First-principles data

Task: estimate the r2SCAN+rVV10 result for C2H4N4O3S (P21/c).
Answer: mean Bader basin volume V<sub>Bader</sub> of C 8.0 Å^3, mean Bader basin volume V<sub>Bader</sub> of H 3.0 Å^3, mean Bader basin volume V<sub>Bader</sub> of O 15.5 Å^3, mean Bader basin volume V<sub>Bader</sub> of N 11.8 Å^3 and mean Bader basin volume V<sub>Bader</sub> of S 21.0 Å^3

Q: What does r2SCAN give for RbKNbF6 (P-31c)?
A: The magnetic moment on the niobium atom is 0.48 μB.

Task: estimate the r2SCAN result for Mg<sub>8</sub>Ir<sub>2</sub>Zn (C2/m, No. 12).
Answer: DOS(E<sub>F</sub>) (with SOC) 0.26 per eV per atom and cohesive energy per atom with spin-orbit coupling (SOC) 2.77 eV atom⁻¹

Task: estimate the r2SCAN result for Gd<sub>3</sub>Co<sub>2</sub>Ge<sub>3</sub> (Cmcm, No. 63).
Answer: net magnetic moment μ 2.40 μ_B/atom